DFT results

With r²SCAN, we obtain for cubic K2PdPb (Fm-3m, no. 225) a formation energy of 0.26 eV per atom. Calculations on cubic RhAsS (P213, no. 198) with r2SCAN+rVV10 yield a formation energy of -0.76 eV per atom. With r²SCAN, we obtain for W2BeB2 (Immm) a formation energy of -0.33 eV per atom. Calculations on tetragonal Cs2Hg3PbBi4 (P-4m2, no. 115) with r²SCAN yield a formation energy of -0.22 eV per atom. With rev-vdW-DF2, we obtain for trigonal LiB3N3I (P3, no. 143) a formation energy of -1.28 eV per atom. With r2SCANh, we obtain for CsF3 (R-3m) a formation energy of -1.52 eV per atom. With r²SCAN, we obtain for orthorhombic YSiH (Cmcm, no. 63) a formation energy of -0.78 eV per atom. Calculations on orthorhombic Lu(BF4)F2 (Pbca, no. 61) with r²SCAN yield a formation energy of -3.73 eV per atom. Calculations on hexagonal CaCuPH (P-6m2, no. 187) with r²SCAN yield a formation energy of -0.64 eV per atom. With r2SCAN+D4, we obtain for tetragonal GaPCl8 (P-4m2, no. 115) a formation energy of -1.09 eV per atom. Calculations on rhombohedral CsIBr2 (cesium dibromoiodide) (R-3m, no. 166) with r2SCAN+rVV10 yield a formation energy of -1.13 eV per atom. Calculations on TlIn3Br4 (Amm2) with optB86b-vdW yield a formation energy of -0.73 eV per atom. With r²SCAN, we obtain for MgCO3 (R32) a formation energy of -2.13 eV per atom. Experiment gives MgCO3 (R-3c) a formation enthalpy of -1095.8 kJ/mol (298 K). With r2SCAN+D4, we obtain for rhombohedral BiGaTe (R-3m, no. 166) a formation energy of -0.24 eV per atom. With rev-vdW-DF2, we obtain for trigonal CdSb2Br2 (P-3m1, no. 164) a formation energy of -0.48 eV per atom. With r²SCAN, we obtain for tetragonal ScNi2Cu2 (I4/mmm, no. 139) a formation energy of -0.14 eV per atom. With r2SCAN+rVV10, we obtain for orthorhombic ThO(CO3) (thorium oxycarbonate) (Pmm2, no. 25) a formation energy of -2.77 eV per atom. With r2SCAN+rVV10, we obtain for TlSmO2 (R-3m) a formation energy of -2.52 eV per atom. With HSE, we obtain for rhombohedral Tl2Mg(CO3)2 (R-3m, no. 166) a formation energy of -1.58 eV per atom. Calculations on MgTi2NH (P3m1) with r²SCAN yield a formation energy of -0.85 eV per atom. Calculations on orthorhombic BaPb2F6 (Immm, no. 71) with r²SCAN yield a formation energy of -3.10 eV per atom. With r2SCAN+rVV10, we obtain for rhombohedral Mg5GeSb2 (R-3m, no. 166) a formation energy of -0.43 eV per atom. With GGA-PBEsol, we obtain for rhombohedral Sc2Ti2NbC2N3 (R-3m, no. 166) a formation energy of -1.54 eV per atom. Calculations on orthorhombic Pb(OH)I (lead hydroxyiodide) (Pnma, no. 62) with r2SCAN+rVV10 yield a formation energy of -1.07 eV per atom.